DFT results

r2SCAN-L gives a nitrogen atom occupying a carbon lattice site (site 2 of 5) in C7GeSi8 [Pmm2, no. 25] (substituted fraction x = 1/14) an electronic density of states near the Fermi level (within about 0.4 eV) of 0.103 states/eV per atom.
r2SCAN+SOC gives BaCa6Mg2 [P4/mmm, no. 123] an electronic density of states near the Fermi level (within about 0.4 eV) of 1.095 states/eV per atom.